Within DFT (r2SCAN), a film, in (001) orientation, of FeF2 (ca. 10 Å thick, outermost fluorine exchanged for bromine) is found to have a magnetic moment of 1.3 μB per atom. FeZn2 (Cmcm) was studied in DFT (PBEsol), where its magnetic moment equals 0.7 μB per atom. The (11-20) surface of α-Fe2O3 (R-3c) (9.4 Å film) was studied in AM05, where its magnetic moment equals 1.3 μB per atom. An ultrathin sheet of monoclinic Hf2VTe6 (C2/m, No. 12) (1L) was studied in DFT (PBEsol), where its magnetic moment equals 0.2 μB per atom.